Calculated properties

| crystal | space group | case | theory | remark | result |
|---|---|---|---|---|---|
| PdSbF6 | Fm-3m | (001) surface, 12.5 Å film | PBEsol | - | density of states N(E) averaged over approximately EF ± 0.2 eV 0.565 states/eV per atom |
| (311) MgPt3 surface | Pm-3m, cubic | slab thickness = 10.6 Å | HISS | - | density of states N(E) averaged over approximately EF ± 0.2 eV 0.510 states/eV per atom |
| (001) TaCo2B4 surface | Immm, orthorhombic | slab thickness = 18.5 Å | r2SCAN+rVV10 | - | density of states N(E) averaged over approximately EF ± 0.2 eV 0.376 states/eV per atom |
| (001) HfPtPd2 surface | Cmcm, orthorhombic | slab thickness = 4.6 Å | HSE12s | - | density of states N(E) averaged over approximately EF ± 0.2 eV 0.308 states/eV per atom |
| (0001) Sr4Pt2Au surface | R-3m, rhombohedral | slab thickness = 8.5 Å | r2SCAN+rVV10 | - | density of states N(E) averaged over approximately EF ± 0.2 eV 0.443 states/eV per atom |
| Zr2AgIn | P4/mmm | (110) surface, 6.6 Å film | HSE06 | - | density of states N(E) averaged over approximately EF ± 0.2 eV 0.661 states/eV per atom |
| (010) Sr2Cu surface | Pnma, orthorhombic | slab thickness = 4.3 Å | r2SCAN+SOC | - | density of states N(E) averaged over approximately EF ± 0.2 eV 0.740 states/eV per atom |
| CoFe | - | (110) thin film, with a thickness of about 8 Å | r2SCAN | - | density of states N(E) averaged over approximately EF ± 0.2 eV 0.445 states/eV per atom; spin polarization near the Fermi level -42.11 %; maximum local spin moment 3.046 μB |
| Zr3MoAl2N2 | P3m1 | - | LDA | - | density of states N(E) averaged over approximately EF ± 0.2 eV 0.377 states/eV per atom |
| (001) Ti3Cu2O surface | P4132, cubic | slab thickness = 5.0 Å | r2SCAN+rVV10 | - | density of states N(E) averaged over approximately EF ± 0.2 eV 0.911 states/eV per atom |
| (001) ZrIr surface | Cmcm, orthorhombic | slab thickness = 8.6 Å | r2SCAN | - | density of states N(E) averaged over approximately EF ± 0.2 eV 0.710 states/eV per atom |
| (100) BaPt2Al2 surface | I4/mmm, tetragonal | slab thickness = 8.5 Å | HSE06 | doubtful | density of states N(E) averaged over approximately EF ± 0.2 eV 0.378 states/eV per atom |